According to PBEsol, Al5Cu3Pt2 in P4/mmm, tetragonal (+2.4% uniaxial strain along [110]) has a DOS within ~0.2 eV of EF of 0.282 states/eV per atom, an energy difference ΔE with respect to the unstrained lattice of 2.254 meV per atom and a uniaxial normal stress (compression negative) of 2.634 GPa.
According to r2SCAN, IrHf in Pm-3m, cubic (on the lattice of TiIr) has a DOS within ~0.2 eV of EF of 0.756 states/eV per atom and an avg. Fermi velocity vF of 6.925 10⁵ m/s.
At the HSE06+D3(BJ) level, WHf2S4Se2 in P3m1 shows a DOS within ~0.2 eV of EF of 0.133 states/eV per atom.
At the PBEsol level, TmCuGe in P63mc (remark: doubtful) shows a DOS within ~0.2 eV of EF of 2.837 states/eV per atom.
According to PBEsol, Pt3Sc2Ca in P4/mmm, tetragonal has a DOS within ~0.2 eV of EF of 0.542 states/eV per atom.
At the WC level, ordered Mn2FeGe0.5Si0.5 in P-4m2, tetragonal (-3.6% biaxial strain in the (001) plane) (remark: doubtful) shows a DOS within ~0.2 eV of EF of 0.496 states/eV per atom, a DOS spin polarization near EF of 59.63 % and a largest single-site spin moment (m_max) of 2.404 μB.
According to HSE06, NiHfSi3 in Cmmm, orthorhombic has a DOS within ~0.2 eV of EF of 0.159 states/eV per atom.
At the OFR2 level, Sn2MgSb2 in R-3m, rhombohedral (on the lattice of MgSn2As2) shows a DOS within ~0.2 eV of EF of 0.267 states/eV per atom.
According to SCAN+rVV10, stannous selenide (SnSe) in Pm-3m, cubic has a DOS within ~0.2 eV of EF of 0.481 states/eV per atom and an avg. Fermi velocity vF of 6.833 10⁵ m/s.
According to r2SCAN, Ta2SnKO6 in Fm-3m, cubic has a DOS within ~0.2 eV of EF of 0.271 states/eV per atom, a VRH shear modulus G of 86.32 GPa, an isotropic Young's modulus in the Voigt–Reuss–Hill (VRH) scheme of 227.6 GPa, a C11 of 416.6 GPa, a C12 of 105.2 GPa and a C44 of 56.87 GPa.
At the WC level, Mn2YO6 in P-31m, trigonal shows a DOS within ~0.2 eV of EF of 0.547 states/eV per atom, a DOS spin polarization near EF of 100 % and a largest single-site spin moment (m_max) of 2.262 μB.
At the SCAN level, PdRuTi4 in P4/mmm, tetragonal shows a DOS within ~0.2 eV of EF of 0.657 states/eV per atom.
At the MS0 level, RhCdBr6 in R-3, rhombohedral shows a DOS within ~0.2 eV of EF of 0.829 states/eV per atom.
At the BLYP level, cubic perovskite SrNbO3 in Pm-3m shows a DOS within ~0.2 eV of EF of 0.269 states/eV per atom.
At the LDA level, Hg2PoTe in P4/mmm, tetragonal (+1% uniaxial strain along [110]) shows a DOS within ~0.2 eV of EF of 0.570 states/eV per atom, an avg. Fermi velocity vF of 7.770 10⁵ m/s, an energy difference ΔE with respect to the unstrained lattice of 1.089 meV per atom and a uniaxial normal stress (compression negative) of 1.173 GPa.
At the r2SCAN level, Hg2BeTe3 in P-3m1 shows a DOS within ~0.2 eV of EF of 0.512 states/eV per atom.
According to PBEsol, Ni5Co3 in I-4m2, tetragonal (on the lattice of Rh3Ni5) has a DOS within ~0.2 eV of EF of 1.376 states/eV per atom, a DOS spin polarization near EF of -77.49 %, a VRH shear modulus G of 78.85 GPa, an isotropic Young's modulus in the Voigt–Reuss–Hill (VRH) scheme of 196.1 GPa, a C11 of 195.8 GPa and a C12 of 100.2 GPa.
According to HSE03+SOC, Zn3Au5 in P4/mmm, tetragonal has a DOS within ~0.2 eV of EF of 0.194 states/eV per atom.
At the LAK level, AgY3O in P4/mbm, tetragonal (on the lattice of Y3CuO) shows a DOS within ~0.2 eV of EF of 0.613 states/eV per atom.
At the LAK level, Ga2Cu3Sb in P4/mmm, tetragonal shows a DOS within ~0.2 eV of EF of 0.361 states/eV per atom.
According to BEEF-vdW, In2AlPdRh2Zr3 in Amm2, orthorhombic (+2% biaxial strain in the (001) plane, other dimensions held) has a DOS within ~0.2 eV of EF of 0.576 states/eV per atom.
At the LDA level, In2BiSbTe6 in Cm, monoclinic shows a DOS within ~0.2 eV of EF of 0.143 states/eV per atom.
According to r2SCAN, SnNiPt3Cu3 in Amm2, orthorhombic has a DOS within ~0.2 eV of EF of 0.524 states/eV per atom.
At the r2SCAN+rVV10 level, Al2RhRu2Mo in P4mm, tetragonal shows a DOS within ~0.2 eV of EF of 0.533 states/eV per atom.
At the OFR2 level, Nb2PbC in P63/mmc (on the lattice of Nb2GaC) shows a DOS within ~0.2 eV of EF of 0.410 states/eV per atom.
At the MS2 level, AgCu5P in P4/mmm, tetragonal shows a DOS within ~0.2 eV of EF of 0.340 states/eV per atom.
According to LDA, Cu2RhIrMo4 in P4/mmm, tetragonal (-4.5% biaxial strain in the (001) plane, other dimensions held) has a DOS within ~0.2 eV of EF of 0.958 states/eV per atom.
At the WC level, CuAlSeTe in R3m shows a DOS within ~0.2 eV of EF of 0.217 states/eV per atom and an avg. Fermi velocity vF of 3.283 10⁵ m/s.
At the HSEsol level, BiLi3Se4 in I4/mmm, tetragonal shows a DOS within ~0.2 eV of EF of 0.539 states/eV per atom.
At the r2SCAN level, InPd2Sr in Pmma, orthorhombic (-1% biaxial strain in the (001) plane) shows a DOS within ~0.2 eV of EF of 0.379 states/eV per atom, an energy difference ΔE with respect to the unstrained lattice of 1.889 meV per atom and a mean in-plane stress σ∥ (positive = tensile) of -1.351 GPa.
According to PBEsol, Sc4Ru in R-3m has a DOS within ~0.2 eV of EF of 1.148 states/eV per atom.
At the LDA level, AlZnZr2 in Pmmm, orthorhombic shows a DOS within ~0.2 eV of EF of 0.674 states/eV per atom and an avg. Fermi velocity vF of 3.756 10⁵ m/s.